Calculated properties

Task: estimate the DFT (r2SCAN) result for SrZnOS [P6₃mc, No. 186] (remark: doubtful: two programs disagree under PBEsol).
Answer: average of the 3 shortest interatomic distances from the Sr site 2.395 Å